First-principles data

When monoclinic CsRbGe2F6 (Pm) is calculated with DFT (r2SCAN) (remark: without LO-TO splitting), the highest-frequency Γ mode without LO–TO splitting is 565 cm^-1.
When trigonal Cs2PdF6 (P-3m1) (under 20 GPa) is calculated with r2SCAN+D3(BJ)-ATM (remark: without LO-TO splitting), the highest-frequency Γ mode without LO–TO splitting is 649 cm^-1.